Calculated properties

## BaMgAuGa2 in No. 44
r²SCAN results
real part of the dielectric function at 633 nm: 6.5
Im(ε) at 633 nm: 29

## MgHfIrCu in F-43m
r²SCAN results
real part of the dielectric function at 633 nm: -0.12
Im(ε) at 633 nm: 9.6

## LaPtCu4 in No. 216
r²SCAN results
real part of the dielectric function at 633 nm: -0.73
Im(ε) at 633 nm: 15

## Hg4Te2SeS in No. 121
r²SCAN+rVV10 results
real part of the dielectric function at 633 nm: 9.5
Im(ε) at 633 nm: 8.4

## Cs2AgInAt6 in No. 225
r²SCAN+rVV10 results
real part of the dielectric function at 633 nm: 4.1
Im(ε) at 633 nm: 2.4

## Nb2V2Mo3 in No. 12
r²SCAN results
real part of the dielectric function at 633 nm: -4.8
Im(ε) at 633 nm: 30

## Ag2Au3Al in Cmmm
r²SCAN results
real part of the dielectric function at 633 nm: -15
Im(ε) at 633 nm: 8.4

## CrUS3 in Pnma
r²SCAN results
real part of the dielectric function at 633 nm: 7.0
Im(ε) at 633 nm: 4.4

## PdSbAs2 in No. 12
r²SCAN results
real part of the dielectric function at 633 nm: -7.1
Im(ε) at 633 nm: 21

## MgZnGa14 in No. 65
r²SCAN results
real part of the dielectric function at 633 nm: -59
Im(ε) at 633 nm: 19

## Ba2AgIn3Ge4 in P-4m2
r²SCAN results
real part of the dielectric function at 633 nm: 4.4
Im(ε) at 633 nm: 23

## Pd4CuAg in No. 123
r²SCAN results
real part of the dielectric function at 633 nm: -11
Im(ε) at 633 nm: 18

## Zr5Rh4Pd in No. 123
r²SCAN results
real part of the dielectric function at 633 nm: -5.2
Im(ε) at 633 nm: 8.7

## Pu(BH4)2 in No. 166
r²SCAN results
real part of the dielectric function at 633 nm: 2.5
Im(ε) at 633 nm: 1.6

## AgAu2Zn4 in No. 11
r²SCAN results
real part of the dielectric function at 633 nm: -22
Im(ε) at 633 nm: 30

## Ag2Zn4Ga5 in No. 12
r²SCAN results
real part of the dielectric function at 633 nm: -31
Im(ε) at 633 nm: 32

## Pd3ZnIn3 in No. 166
r²SCAN results
real part of the dielectric function at 633 nm: -7.4
Im(ε) at 633 nm: 4.7

## LaPd6Al4 in No. 187
r²SCAN results
real part of the dielectric function at 633 nm: -3.4
Im(ε) at 633 nm: 13

## Ba2Au4InAl3 in P-4m2
r²SCAN results
real part of the dielectric function at 633 nm: -13
Im(ε) at 633 nm: 18

## Ti5WC5 in No. 12
r²SCAN results
real part of the dielectric function at 633 nm: -0.48
Im(ε) at 633 nm: 18

## Ca8Si11 in Imm2
r²SCAN results
real part of the dielectric function at 633 nm: 6.7
Im(ε) at 633 nm: 11

## Ca3AuZn in C2/m
r²SCAN results
real part of the dielectric function at 633 nm: -10
Im(ε) at 633 nm: 7.4

## Rh2ZnAl in No. 123
r²SCAN results
real part of the dielectric function at 633 nm: -0.58
Im(ε) at 633 nm: 15

## W5Sb4 in No. 87
r²SCAN results
real part of the dielectric function at 633 nm: 5.7
Im(ε) at 633 nm: 16

## Mg2PdSn in Pmmn
r²SCAN results
real part of the dielectric function at 633 nm: -12
Im(ε) at 633 nm: 26

## RuIrTe4 in P2/m
r²SCAN results
real part of the dielectric function at 633 nm: 20
Im(ε) at 633 nm: 14

## ZnIn12Bi3 in No. 123
r²SCAN results
real part of the dielectric function at 633 nm: -29
Im(ε) at 633 nm: 23

## ZrFe4Ag in F-43m
r²SCAN results
real part of the dielectric function at 633 nm: -4.9
Im(ε) at 633 nm: 22

## MnAgZn4 in No. 123
r²SCAN results
real part of the dielectric function at 633 nm: -9.3
Im(ε) at 633 nm: 21

## Sc4P2SeS in I-4m2
r²SCAN results
real part of the dielectric function at 633 nm: 4.5
Im(ε) at 633 nm: 4.1

## Sr2Mg3Pd2 in No. 12
r²SCAN results
real part of the dielectric function at 633 nm: -10
Im(ε) at 633 nm: 7.4

## Ti2AlC in No. 166
r²SCAN results
real part of the dielectric function at 633 nm: 6.8
Im(ε) at 633 nm: 21